First-principles data

## a single W adatom on one layer of pseudomorphic Rh on Ru(0001)
RPBE results
remark: not checked against measurements; the added element's arrangement is assumed
activation energy for adatom hopping along the easiest direction: 0.543 eV

## a single Co adatom on Si(111), with one H on each top Si atom
r2SCAN+rVV10 results
remark: this method missed its lab check on barriers; the adatom is metastable, as it's lower once it enters or rearranges the surface; it may sink or react before it hops; it lies within the top layers, so is no ordinary adatom
activation energy for adatom hopping along the easiest direction: 0.950 eV

## one Ru adatom on pseudomorphic 2 ML Ru/Ir(111)
RPBE results
remark: not checked against measurements; the added element's arrangement is assumed
activation energy for adatom hopping along the easiest direction: 0.589 eV

## single Ni adatom on monolayer WSe2
rev-vdW-DF2 results
remark: the same calculation in r2SCAN+rVV10 missed its lab check on barriers
activation energy for adatom hopping along the easiest direction: 0.951 eV

## isolated Co atom on TiN(111) capped with a complete layer of O on the lattice sites of the next N layer
r2SCAN+rVV10 results
remark: this method missed its lab check on barriers; an idealized termination
activation energy for adatom hopping along the easiest direction: 0.411 eV

## a single Mo adatom on Cu(100) with a quarter monolayer of Cl
RPBE results
remark: not checked against measurements; the added element's arrangement is assumed
activation energy for adatom hopping along the easiest direction: 1.865 eV

## single molybdenum adatom on molybdenum (110) with gallium on a quarter of the top-layer lattice sites
RPBE results
remark: not checked against measurements; the added element's arrangement is assumed
activation energy for adatom hopping along the easiest direction: 1.252 eV
adatom–surface atom exchange barrier, E_ex: 1.060 eV

## a single Mo adatom on one layer of pseudomorphic Cu on Co(0001)
RPBE results
remark: not checked against measurements; the added element's arrangement is assumed
activation energy for adatom hopping along the easiest direction: 0.017 eV